{"formula": "a-SiO₂ with an OH site density of 4.1 sites/nm²", "case": "reaction [C4H7O2]* + MoCl5 → Cl* + [C4H7O2]MoCl4 at a full inhibitor layer of butanoic acid (bound by nPrCOOH + OH* → C4H7O2* + H2O; 3.4 per nm²), less one molecule per cell,, 1.45 nm² cell", "xc": "HSE06-D3(BJ)//r²SCAN+rVV10", "remark": "not checked against measurements; one patch of a glass that a learned potential made; the slab has a lower form", "transition-state energy relative to the separated reactants [eV]": 0.79, "activation barrier from the adsorbed state [eV]": 1.98, "ΔE, separated reactants → adsorbed products [eV]": -0.79, "reaction energy between isolated reactants and isolated products [eV]": 0.24}
{"formula": "amorphous HfO2", "case": "one He atom, at one cell's bottleneck, in a ring of 4 Hf and 4 O atoms, centred 1.38 Å from the nearest atom of the undisturbed glass, closest contact He to O 1.94 Å, at the transition state", "xc": "r²SCAN+rVV10", "remark": "a learned potential made the glass; bonds of the glass change", "highest harmonic vibrational wavenumber of the guest in the rigid glass [cm^-1]": 910, "guest harm. vib. freq. (2nd highest, glass fixed) [cm^-1]": 480}
{"formula": "otherwise H-covered Si(110)", "case": "band of the Si-H stretch of SiH bonded to three Si (2 modes per cell) at the reacting site after the step Si2H6(g) → SiH3* + SiH3* (at two bonded surface atoms (bare Ge and bare Ge)), 1.3 nm² cell", "xc": "PBEsol", "remark": "not checked against measurements; the product may have lower forms", "IIR per cell (E ⊥ surface) [km/mol]": 12}
{"formula": "bare amorphous Al2O3", "case": "bis(ethylcyclopentadienyl)ruthenium adsorbed on a full inhibitor layer of (dimethylamino)trimethylsilane (bound by SiMe3(NMe2) → SiC4H12N* + CH3*; 0.9 per nm²), 1.11 nm² cell", "xc": "HSE06-D3(BJ)//r²SCAN+rVV10", "remark": "not checked against measurements; one patch of a glass that a learned potential made", "E_ads of the molecule (negative = bound) [eV]": -1.39}
{"formula": "the reaction Ru(acac)3* → Ru(CH3C(O)CHC(CH2)O)(acac)2* + H* on Ru(0001) precovered with 5.7 NH per nm²", "case": "1.59 nm² cell, acac: acetylacetonate", "xc": "rev-vdW-DF2", "remark": "this method missed its lab check on clean surfaces' barriers", "ETS relative to the gas-phase reactant [eV]": -1.96, "ETS(covered) − ETS(clean), both relative to the gas phase [eV]": 1.10}
{"formula": "an isolated pair of neutral Cl and V atoms", "case": "lowest electronic state found, classical scattering by the repulsive part of the potential, by centre-of-mass energy", "xc": "scalar-relativistic CCSD(T)", "remark": "not checked against measurements; less sure, as one determinant describes the pair poorly", "MTCS at 100 eV [Å²]": 3.20, "MTCS at 300 eV [Å²]": 1.89, "MTCS at 1000 eV [Å²]": 0.919, "MTCS at 3000 eV [Å²]": 0.414}
{"formula": "InGaZnO₄ (amorphous, quench rate = 3 K/ps)", "case": "O atom (bonded to 2 In and 2 Zn; 3.67 Å from the defect) at interstitial H (charge -1; as a hydroxyl; nearest metals Ga at 2.3 Å, Zn at 2.5 Å, Zn at 2.6 Å, In at 3.0 Å and Zn at 3.1 Å)", "xc": "r²SCAN", "remark": "not checked against measurements; a learned potential made the glass; it may ionize in a larger cell; metals trap two of the electrons, and in HSE06 such forms are almost never as stable as charge +1; without the cell's charged background, about 0.2 eV higher per unit of positive charge; with the core hole its sign may differ", "O 1s XPS binding energy shift (initial-state approximation) referenced to the mean of all O sites in the defect-free film [eV]": -0.15, "O 1s BE shift (initial state only, same atom, defective minus pristine) [eV]": 0.10}
{"formula": "As1 Ge1 Se1", "sg": "Pnna", "case": "nickel interstitial", "xc": "HSE06", "remark": "a lower state may be missing; a further charge may be stable; this method missed its lab check", "lowest stable charge state [e]": 0.00}
{"formula": "amorphous Si3N4 with 4.3 NH2 and 4.3 NH per nm²", "case": "tetrakis(dimethylamido)hafnium adsorbed on a full inhibitor layer of butylamine (bound by BuNH2 → C4H11N*; 1.7 per nm²), 1.16 nm² cell", "xc": "rev-vdW-DF2//r²SCAN+rVV10", "remark": "not checked against measurements; one patch of a glass that a learned potential made; the reference layer relaxed to a lower form; the slab has a lower form", "E_ads of the molecule (negative = bound) [eV]": -0.90}
{"formula": "a-Al₂O₃/a-In₃GaZn₂O₈ stack", "case": "Al atom (bonded to 4 O at 1.72 to 1.83 Å; 1.9 Å from the defect's centre; 1.8 Å into the amorphous Al2O3 from the interface) at an O vacancy (charge +2; 0.1 Å into the amorphous In3GaZn2O8 from the interface) in a stack", "xc": "HSE06", "remark": "one small model of the interface; includes a wider rearrangement of the stack; atoms move off their sites", "ground-state intrinsic atomic orbital (IAO) charge on the aluminum atom [e]": 1.34}
{"formula": "the Pd vacancy on Pd-terminated Fe2P-type Pd2Si(11-20)", "case": "ideal cut, lowest-energy termination", "xc": "r²SCAN", "remark": "this method missed its lab check on pure metals' adatoms; this ideal face wouldn't be stable in equilibrium; the crystal distorts easily, so it may depend on the cell", "diffusion barrier Em along [001] [eV]": 1.14}
{"formula": "TiN(100) (bare) vs. a-Si₃N₄ (NH₂: 4.3 nm⁻², NH: 4.3 nm⁻²)", "case": "initial uptake of RuO4 after the inhibitor 1,3-dimethylimidazol-2-ylidene (100 Pa; a full layer wherever it stays), precursor at 10 Pa", "xc": "transition-state theory on rev-vdW-DF2//r²SCAN+rVV10 (no better than guessing on published processes)", "remark": "this method missed its lab check on sticking probabilities; first steps on ideal surfaces, not a film's selectivity; one patch of a glass that a learned potential made; the slab has a lower form; this approach missed its lab check on selectivity; uptake on TiN(100) is rough", "log10 of the uptake rate ratio, TiN(100) versus Si₃N₄, 150 °C": 9.5, "log10 of the uptake rate ratio, TiN(100) versus Si₃N₄, 250 °C": 9.0}
{"formula": "(O₂)_i in amorphous In–Ga–Zn–O (In:Ga:Zn = 1:4:1)", "case": "at a site beside a void where it rests at charge 0 as a triplet O2 molecule, with O bonded to no metal, and O bonded to no metal", "xc": "HSE06", "remark": "a learned potential made the glass; not checked against measurements, and a related check on crystals missed; one site in one model", "transition level ε(0/2−) measured down from the CBM [eV]": 0.72, "transition level ε(0/1−) measured down from the CBM [eV]": 0.71, "transition level ε(1−/2−) measured down from the CBM [eV]": 0.72}
{"formula": "initially clean wurtzite ZnO(101̄0) surface after adsorption of 6.0 HBr molecules per nm²", "case": "1.34 nm² cell", "xc": "rev-vdW-DF2//r²SCAN+rVV10", "remark": "a rebuilt layer, which a real surface needn't reach", "shift of the vacuum level from the unmodified surface, relative to the potential deep in the slab [eV]": 1.33}
{"formula": "formation of the CHF₂⁺/H⁻ ion pair in electron collisions with free CH₂F₂ molecules", "xc": "ωB97M-V//ωB97X-D3(BJ)", "remark": "not checked against measurements", "0 K thermochemical limit for the reaction [eV]": 12.12}
{"formula": "reaction IrCp(CO)* → Ir(Cp)* + CO* on Al/Ir-terminated IrAl(110)", "xc": "harmonic transition-state theory on r²SCAN+rVV10//rev-vdW-DF2", "remark": "the same calculation in rev-vdW-DF2 missed its lab check on barriers", "log10(k1/s⁻¹), forward step, T = 200 °C": 11.7, "log10(k1/s⁻¹), forward step, T = 300 °C": 11.9, "log10(k1/s⁻¹), forward step, T = 400 °C": 12.0, "log10(k_rev/s⁻¹) at 300 °C, per site at unit coverages": 7.7}
{"formula": "intermediate of the gas-phase reaction Hf(CH3O)3Cp + HOSiH2OSiH2OH → Hf(OSiH2OSiH2OH)(CH3O)2Cp + CH3OH", "case": "singlet, whose only reacting bonds are the old Hf-O and the old H-O and the new Hf-O and the new H-O, off the path; path: direct proton transfer from the second OH; second reactant: a molecular model of a pair of neighbouring silanols; surface modeled: silica", "xc": "r²SCAN-D4//ωB97X-D3(BJ)", "remark": "not checked against measurements", "relative enthalpy ΔH at 298 K (isolated reactants taken as zero) [kJ/mol]": -96.5}
{"formula": "a-SiOₓ with x = 1.5 and one extra Zn atom", "case": "charge 0, mean over cells' lowest sites", "xc": "r²SCAN", "remark": "the glass is a bond-switching model", "total spin moment M_tot [μB]": 0}
{"formula": "isolated neutral Mn–Ba atom pair", "case": "lowest electronic state found, spin-unrestricted", "xc": "scalar-relativistic r²SCAN", "excess of α over β electrons at an interatomic distance of 0.8 Å": 1, "excess of α over β electrons at an interatomic distance of 0.9 Å": 1, "excess of α over β electrons at an interatomic distance of 1 Å": 1, "excess of α over β electrons at an interatomic distance of 1.1 Å": 1, "excess of α over β electrons at an interatomic distance of 1.2 Å": 1, "excess of α over β electrons at an interatomic distance of 1.3 Å": 1}
{"formula": "MoF₆ on 1L h-BN, free-standing", "case": "coverage 0.74 per nm², intact", "xc": "r²SCAN+rVV10", "q_ads (Bader, net) [e]": -0.08, "ΔE_vac on adsorption [eV]": 0.13}
{"formula": "an extra Na atom in porous organosilicate glass (SiCOH) with two methyl groups to three Si", "case": "charge +1, mean over cells' lowest sites", "xc": "r²SCAN", "remark": "the glass is a bond-switching model", "q_Bader(Na) [e]": 0.91, "total spin moment M_tot [μB]": 0}
{"formula": "amorphous In-Ga-Zn oxide (In:Ga:Zn = 3:1:1)", "case": "O atom (bonded to 2 In, 1 Ga and 1 Zn; 3.69 Å from the defect) at an O vacancy (charge 0; the missing O was bonded to 2 In, 1 Ga and 1 Zn; nearest metals In at 1.4 Å, Ga at 1.7 Å, Zn at 2.5 Å, In at 2.5 Å and In at 3.7 Å)", "xc": "r²SCAN", "remark": "such values missed their lab check; a learned potential made the glass; the sign means little, as η is near 1", "¹⁷O quadrupolar coupling constant C_Q [MHz]": 1.61, "quadrupole asymmetry parameter η": 0.99}
{"formula": "Rh(111) with adsorbed NH₂NH", "xc": "optB88-vdW//rev-vdW-DF2", "remark": "the same calculation in rev-vdW-DF2 missed its lab check", "formation energy (reference species: NH₃(g), H₂(g)) [eV]": 0.47}
{"formula": "a-SiCN:H with 39 at.% H (modeled as Si₃₆N₂₂C₂₈H₅₄)", "case": "reaction Si-H + H2 → Si-H + H2 of one molecule with one Si-H bond, at one 1.49 Å bond picked as typical, with the attacked Si bonded to 1 H, 1 N and 2 C, and the leaving H to 1 Si, before the molecule comes", "xc": "r²SCAN+rVV10", "remark": "the glass is a bond-switching model", "Bader atomic charge Q of the attacked silicon centre [e]": 2.83, "q_Bader(leaving H) [e]": -0.67}